First-principles data

1. clean Mo(110) vs. amorphous SiO₂ with 4.1 OH/nm², initial uptake of Mo(C6H6)2 after the inhibitor (dimethylamino)trimethylsilane (100 Pa; a full layer wherever it stays), precursor pressure of 10 Pa: transition-state theory on r²SCAN+rVV10 (no better than guessing on published processes) (remark: this method missed its lab check on sticking probabilities; first steps on ideal surfaces, not a film's selectivity; one patch of a glass that a learned potential made; the limits are for a further step that takes 1 s or no time; the slab has a lower form; this approach missed its lab check on selectivity; uptake on Mo(110) is rough; uptake on SiO2 is rough) lower limit of log10 r_uptake(Mo(110)) − log10 r_uptake(SiO₂) at 150 °C 31.0, lower limit of log10 r_uptake(Mo(110)) − log10 r_uptake(SiO₂) at 250 °C 25.0, upper bound for the uptake rate on Mo(110) relative to that on SiO₂, as log10, at 150 °C 32.1, upper bound for the uptake rate on Mo(110) relative to that on SiO₂, as log10, at 250 °C 28.5